mBJ run on Na₂BeS₂ in C2/c finished: theoretical widest gap near the Fermi level = 5.574 eV, theoretical gap between filled and empty levels = 5.574 eV
r²SCAN+D4 run on Rb₃NaBe₂F₈ in P3̄m1 finished: theoretical widest gap near the Fermi level = 7.814 eV, theoretical gap between filled and empty levels = 7.814 eV